Simulation summary

Task: estimate the optB88-vdW//rev-vdW-DF2 result for the reaction Al(N(CH3)2)I* → AlI* + N(CH3)2* on Al-terminated θ-CuAl2(001) (remark: the same calculation in rev-vdW-DF2 missed its lab check).
Answer: activation barrier relative to the adsorbed reactant 1.04 eV

Task: estimate the optB88-vdW//rev-vdW-DF2 result for the elementary step CH3CH(CH3)O* + * → CH3C(CH3)O* + H* on Mo(110) (remark: the same calculation in rev-vdW-DF2 missed its lab check).
Answer: activation barrier relative to the adsorbed reactant 0.90 eV

Q: What does optB88-vdW//rev-vdW-DF2 give for the reaction Pt(CH3)3(Cp)* → Pt(CH3)2(Cp)* + CH3* on Si-terminated PtSi(011) (axes b < a < c) (remark: the same calculation in rev-vdW-DF2 missed its lab check)?
A: The activation barrier relative to the adsorbed reactant is 0.36 eV and the apparent activation barrier, referenced to the gas-phase reactant is -0.55 eV.

Task: estimate the rev-vdW-DF2 result for the reaction Ti(CH3CH(CH2)CH3)Br3* → Ti(CH3C(CH2)CH3)Br3* + H* on Al-terminated Al3Ti(110) (remark: this method missed its lab check; further bonds break past the saddle).
Answer: activation barrier relative to the adsorbed reactant 0.78 eV

Q: What does RPBE//rev-vdW-DF2 give for the reaction Al(CH3)* → Al* + CH3* on Ru(10-11)?
A: The activation barrier relative to the adsorbed reactant is 0.92 eV.

Task: estimate the RPBE//rev-vdW-DF2 result for C2H2_ad → CHC_ad + H_ad on Al-terminated γ-TiAl (110).
Answer: activation barrier relative to the adsorbed reactant 0.57 eV and apparent activation barrier, referenced to the gas-phase reactant -1.31 eV

Task: estimate the r2SCAN+rVV10//rev-vdW-DF2 result for the reaction SiCl2I2* → SiClI2* + Cl* on Si-terminated NbSi2(10-12) (remark: the same calculation in rev-vdW-DF2 missed its lab check; only an estimate, as no saddle converged).
Answer: activation barrier relative to the adsorbed reactant 0.27 eV and apparent activation barrier, referenced to the gas-phase reactant -0.41 eV

Q: What does r2SCAN+rVV10//rev-vdW-DF2 give for SiH2Br2_ads → SiH2Br_ads + Br_ads on silicon-terminated TaSi2(10-12) (remark: the same calculation in rev-vdW-DF2 missed its lab check; it probably has a faster way to split)?
A: The activation barrier relative to the adsorbed reactant is 0.15 eV and the apparent activation barrier, referenced to the gas-phase reactant is -0.85 eV.

Task: estimate the RPBE//rev-vdW-DF2 result for the reaction CH* → C* + H* on Mo/N-terminated β-Mo2N(001).
Answer: activation barrier relative to the adsorbed reactant 0.61 eV

Task: estimate the r2SCAN+rVV10//rev-vdW-DF2 result for breakdown of CH2OH already adsorbed on rhodium (111) into CH2* and OH* (remark: the same calculation in rev-vdW-DF2 missed its lab check; the slab's lower magnetic state isn't used).
Answer: activation barrier relative to the adsorbed reactant 0.93 eV

Q: What does rev-vdW-DF2 give for the surface dissociation step SiFCH3* + * → SiCH3* + F* on Co/Si-terminated CoSi(100) (remark: this method missed its lab check)?
A: The activation barrier relative to the adsorbed reactant is 0.47 eV.

Task: estimate the r2SCAN+rVV10//rev-vdW-DF2 result for the elementary step SiCl2F* + * → SiClF* + Cl* on C54-TiSi2(111) with Si termination (remark: the same calculation in rev-vdW-DF2 missed its lab check; the saddle has no imaginary mode on a rigid slab).
Answer: activation barrier relative to the adsorbed reactant 0.22 eV

Q: What does rev-vdW-DF2 give for the surface reaction MoOCl2_ads → MoOCl_ads + Cl_ads on tetragonal MoSi2(110) terminated by both Mo and Si atoms (remark: this method missed its lab check; the saddle has no imaginary mode on a rigid slab)?
A: The activation barrier relative to the adsorbed reactant is 0.16 eV.

Q: What does optB88-vdW//rev-vdW-DF2 give for Ta(CH3O)2(NH)* → Ta(CH3O)2N* + H* on the N-terminated ε-TaN(10-11) surface (remark: the same calculation in rev-vdW-DF2 missed its lab check)?
A: The activation barrier relative to the adsorbed reactant is 1.03 eV.

Q: What does r2SCAN+rVV10//rev-vdW-DF2 give for cleavage of bromine from surface-bound SiBrCH3, with SiCH3 and Br both staying adsorbed, on Mo3Si(110) terminated by silicon (remark: the same calculation in rev-vdW-DF2 missed its lab check)?
A: The activation barrier relative to the adsorbed reactant is 0.23 eV.

Q: What does RPBE//rev-vdW-DF2 give for breakdown of Ir(CH2CHCH2)(CO)3 already adsorbed on iridium (211) into Ir(CO)3* and CH2CHCH2* (remark: it probably has a faster way to split)?
A: The activation barrier relative to the adsorbed reactant is 0.28 eV and the apparent activation barrier, referenced to the gas-phase reactant is -1.44 eV.

Q: What does rev-vdW-DF2 give for SiIN(C(CH3)(NCH3))(CH3)* → Me-amd* + SiI* on the Ru/Si-terminated (110) surface of CsCl-type RuSi (Me-amd: N,N'-dimethylacetamidinate) (remark: this method missed its lab check; the saddle has no imaginary mode on a rigid slab)?
A: The activation barrier relative to the adsorbed reactant is 0.45 eV.

Q: What does optB88-vdW//rev-vdW-DF2 give for the reaction Co(CH3C(O)CHC(CH2)O)* → Co* + CH3C(O)CHC(CH2)O* on Co(0001) (remark: the same calculation in rev-vdW-DF2 missed its lab check)?
A: The activation barrier relative to the adsorbed reactant is 0.62 eV.

Q: What does RPBE//rev-vdW-DF2 give for AlH(CH3)2I_ads → AlH(CH3)2_ads + I_ads on aluminum-terminated Al3Ta(110) (remark: the barrier may be too low, as DFT didn't follow the whole path)?
A: The activation barrier relative to the adsorbed reactant is 0.71 eV.

Q: What does rev-vdW-DF2 give for the reaction C6H6* → CHCHCHCHCHCH* on Ni(111) (remark: this method missed its lab check)?
A: The activation barrier relative to the adsorbed reactant is 1.14 eV and the apparent activation barrier, referenced to the gas-phase reactant is -0.65 eV.

Q: What does r2SCAN+rVV10//rev-vdW-DF2 give for the elementary step Ti(NH2)Br3* → TiBr3* + NH2* on TiN(100) with mixed N/Ti termination (remark: the same calculation in rev-vdW-DF2 missed its lab check)?
A: The activation barrier relative to the adsorbed reactant is 1.74 eV.

Task: estimate the optB88-vdW//rev-vdW-DF2 result for the reaction CH3C(CH)CH2* → CH3C(CH)CH* + H* on Al/Rh-terminated RhAl(110) (remark: the same calculation in rev-vdW-DF2 missed its lab check).
Answer: activation barrier relative to the adsorbed reactant 0.60 eV

Q: What does optB88-vdW//rev-vdW-DF2 give for the elementary step CHNCH* → HCN* + CH* on IrAl(110) with mixed Al/Ir termination (remark: the same calculation in rev-vdW-DF2 missed its lab check)?
A: The activation barrier relative to the adsorbed reactant is 1.48 eV.

Task: estimate the optB88-vdW//rev-vdW-DF2 result for hydrogen transfer from CH3CCH* to the Sc/Si-terminated ScSi(010) surface (c < a < b axis convention) to give CH3CC* and H* (remark: the same calculation in rev-vdW-DF2 missed its lab check).
Answer: activation barrier relative to the adsorbed reactant 0.76 eV and apparent activation barrier, referenced to the gas-phase reactant -1.03 eV

Q: What does r2SCAN+rVV10//rev-vdW-DF2 give for CH2NH* → CH2* + NH* on the Si-terminated TiSi(210) surface (b < c < a) (remark: the same calculation in rev-vdW-DF2 missed its lab check)?
A: The activation barrier relative to the adsorbed reactant is 1.06 eV and the apparent activation barrier, referenced to the gas-phase reactant is -0.70 eV.

Q: What does RPBE//rev-vdW-DF2 give for the reaction Al(CH2CHCH2)(C2H5)2* → Al(C2H5)2* + CH2CHCH2* on Al/Co-terminated CoAl(110) (remark: a bond is so stretched that an adsorbate may be little more than its pieces; the saddle has no imaginary mode on a rigid slab)?
A: The activation barrier relative to the adsorbed reactant is 0.14 eV.

Task: estimate the r2SCAN+rVV10//rev-vdW-DF2 result for the reaction Al(CH3)2Br* → Al(CH3)2* + Br* on Al/Sc-terminated Al3Sc(111) (remark: the same calculation in rev-vdW-DF2 missed its lab check; the saddle is mainly another motion than the bond's breaking).
Answer: activation barrier relative to the adsorbed reactant 0.22 eV and apparent activation barrier, referenced to the gas-phase reactant -1.31 eV

Task: estimate the rev-vdW-DF2 result for the reaction CH3* → CH2* + H* on Al-terminated RuAl(100) precovered with 5.6 CH3 per nm² (in-plane cell area 1.07 nm²) (remark: this method missed its lab check on clean surfaces' barriers; the layer rearranges into a higher form than its reference, and a lower one may exist).
Answer: activation barrier relative to the adsorbed reactant 1.67 eV

Q: What does r2SCAN+rVV10//rev-vdW-DF2 give for breakdown of CF3C(O)CC(O)CF(O)O already adsorbed on copper (111) into CF3C(O)CCO* and OCFO* (remark: the same calculation in rev-vdW-DF2 missed its lab check)?
A: The activation barrier relative to the adsorbed reactant is 0.68 eV.

Task: estimate the r2SCAN+rVV10//rev-vdW-DF2 result for CH3CHCH2_ads → CH2CHCH2_ads + H_ads on silicon-terminated CoSi2(111) (remark: the same calculation in rev-vdW-DF2 missed its lab check).
Answer: activation barrier relative to the adsorbed reactant 0.81 eV and apparent activation barrier, referenced to the gas-phase reactant -0.14 eV

Task: estimate the optB88-vdW//rev-vdW-DF2 result for the reaction cyclo[CH2CH2CHCHCH]* → CpH* + H* on Ni/Si-terminated NiSi(010) (axes b < a < c) (remark: the same calculation in rev-vdW-DF2 missed its lab check).
Answer: activation barrier relative to the adsorbed reactant 0.48 eV

Q: What does optB88-vdW//rev-vdW-DF2 give for the elementary step SiH2F* + * → SiHF* + H* on W(110) (remark: the same calculation in rev-vdW-DF2 missed its lab check)?
A: The activation barrier relative to the adsorbed reactant is 0.05 eV.